Calculated properties

Q: What does PBEsol ΔSCF on r2SCAN geometries give for Te on the As site paired with C on the As site (TeAs–CAs) in CuAu-I ordered InGaAs2 in P-4m2, no. 115 (In and Ga in alternate (001) planes (the real alloy is mostly random), charge 0, atom: Te with 2 Ga at 2.74 to 2.85 Å and 2 In at 2.84 Å, part of the defect) (remark: such values missed their lab check, which had only other elements; one k-point can split like atoms by about 0.3 eV)?
A: The Te 3d core-level shift with respect to Te_As in the +1 charge state is -0.31 eV.